Simulation summary

Within r²SCAN, RbNaTeBr6 [P312] is found to have a mean electron mass of 1.49 m_e. LaCrCl<sub>3</sub>F<sub>3</sub> [Fmm2] was studied in optPBE-vdW (remark: doubtful), where its mean electron mass equals 1.36 m_e.